We ran r²SCAN ΔSCF on an Y atom occupying a Ge lattice site adjacent to the H interstitial (Y(Ge)–H(i)) in alpha-quartz GeO2 (charge 0, atom: O with 1 Ge at 1.71 Å and 1 Y at 2.07 Å, 2.1 Å from the defect) (remark: such values missed their lab check) and found that its O 1s core-level shift (CLS) referenced to the ideal bulk crystal is -1.53 eV, its initial-state contribution to the O 1s core-level shift relative to the perfect crystal is -1.41 eV and its final-state term of the O 1s CLS (referenced to the defect-free bulk) is -0.12 eV.

We ran PBEsol on Co/Pt(111) (single adatom, 1.5% biaxial tensile strain) (remark: not checked against measurements) and found that its hopping barrier along the easiest diffusion direction is 0.273 eV.

When a Ga vacancy near the interface of SiO2 on GaN(1-100) (1.5 Å into the GaN from interface 2, at a site bonded to 4 N) is calculated with HSE06 (remark: one site in one model; a metastable level; the defect moves or rebonds away from this site; this method missed its lab check), the defect transition level above the valence band of GaN for charge +2 → +1, without lattice relaxation after the transition is 1.63 eV, the E_relax after vertical transition (+2 → +1) is 0.98 eV, the defect transition level above the valence band of GaN for charge +1 → +2, without lattice relaxation after the transition is -0.14 eV, the E_relax after vertical transition (+1 → +2) is 0.80 eV and the configuration coordinate displacement ΔQ for the +2/+1 transition is 4.2 amu^½ Å.

When a single adatom of Ru on Cu(111) with one quarter of its top-layer sites taken by Cr is calculated with PBEsol (remark: not checked against measurements; the search for paths was incomplete; a lower route may have been missed; the program warned about an electronic state; functionals disagree on its spin; the added element's arrangement is assumed), the hopping barrier along the easiest diffusion direction is 0.969 eV and the E_exch, barrier for swapping with a top-layer atom is 1.373 eV.

We ran HSE06 on a Ni atom occupying a Hf lattice site (Ni(Hf)) in hafnon (HfSiO4) (charge 0, spin 1, about C1 symmetry, nucleus: O with 1 Si at 1.63 Å, 1 Hf at 2.06 Å and 1 Ni at 2.14 Å, 2.14 Å from the atom with the most spin) and found that its ¹⁷O principal hyperfine coupling constant (smallest in magnitude) is -12.5 MHz, its intermediate-magnitude principal value of the ¹⁷O hyperfine tensor is -12.5 MHz, its largest-magnitude principal value of the ¹⁷O hyperfine tensor is -24.2 MHz and its core contribution to the ¹⁷O Fermi contact term is 2.27 MHz.

We ran rev-vdW-DF2//r²SCAN+rVV10 on the etch step (*O)3Si(OCH3) + HF(g) + HF(g) → (*O)2SiF(OCH3) + *OH + HF(g) (HF breaking the Si-O back bond, with a second HF as the proton's relay) on α-cristobalite SiO2(101) surface with 4.9 OCH3 groups per nm² (simulation box with 1.63 nm² in-plane area) (remark: not checked against measurements; a better way to the gas may need less) and found that its desorption energy E_des of the volatile product is 0.38 eV.

When V_Si near the Si2N2O/Si(001) interface (d = 3.5 Å into Si from interface 2, 4 bonded Si neighbours) is calculated with HISS (remark: one site in one model; includes a wider rearrangement of the stack; the carrier is trapped on other atoms nearby; the same calculation in HSE06 missed its lab check), the thermodynamic transition level ε(-1/-2) relative to the Si valence band maximum is 1.34 eV.

We ran TASK on V_O near the orthorhombic Hf0.5Zr0.5O2(100)/amorphous Al2O3 interface (0.7 Å deep in the a-Al2O3 layer measured from interface 1, bonded to 2 Al and 1 Hf) (remark: one site in one model; shallow levels aren't counted; a lower structure may be missing) and found that its thermodynamically stable charge state at EF = E_VBM of orthorhombic Hf0.5Zr0.5O2 is 2 e and its favored charge state at EF = EC of orthorhombic Hf0.5Zr0.5O2 is 0.00 e.

We ran r²SCAN+rVV10 on Ti(OiPr)4 adsorbed on bare Pd(111) (molecular adsorption, coverage 0.61 nm⁻²) and found that its shortest O-Pd bond length between adsorbate and surface is 2.23 Å, its maximum change in Ti–O bond length upon adsorption is 0.056 Å, its maximum change in C–O bond length upon adsorption is 0.025 Å and its maximum change in C–H bond length upon adsorption is 0.017 Å.

When the band of the antisymmetric Si-C stretch of CH3 bonded to Si (mixed with the rock of CH3 bonded to Si; 2 modes per cell) at the reacting site after the step SiMe3(NMe2) → SiMe3* + NMe2* on bare monoclinic ZrO2(-111) (1.3 nm² cell) is calculated with r²SCAN+rVV10 (remark: such values missed their lab check in r2SCAN+rVV10; the product may have lower forms), the lowest harmonic frequency in the band is 679 cm^-1 and the harmonic frequency ω of the band's highest-frequency mode is 685 cm^-1.

When Mn on Ga's site in wurtzite GaN (space group P63mc) (charge +2, 2 unpaired electrons, no free-carrier scattering, 1e20 defects/cm³, averaged over directions) is calculated with HSE06 (partly with r²SCAN force constants) + T-matrix and Boltzmann transport (remark: the same calculation in r2SCAN missed its lab check on dopants that give free carriers; the defect's scattering is probably a little low; leaves out scattering by the defect's spin or reorientation; the change in the bonds probably reaches beyond the atoms calculated; from a small supercell, whose images affect the defect strongly), the 200 K lattice thermal conductivity is 259 W/(m·K), the 400 K lattice thermal conductivity is 116 W/(m·K) and the 600 K lattice thermal conductivity is 77.0 W/(m·K).

We ran rev-vdW-DF2 on the decomposition (CH3)2NNH2* → N(CH3)2* + NH2* at 1.9 (EtCp) nm⁻² precoverage on Ir(111) (slab area 1.61 × 10⁻¹⁴ cm² per cell) (remark: this method missed its lab check on clean surfaces' barriers) and found that its reaction barrier measured from the adsorbed reactant is 0.17 eV.